DFT results

compound; space group; method; remark; result
In2MoO5; C2/c; r²SCAN+U; -; computed smallest valence-to-conduction band separation at the same k-point 1.58 eV
CrFeTe5; Cmcm; r²SCAN+rVV10; the magnetic order is undecided; net magnetization 0.00 Bohr magnetons per atom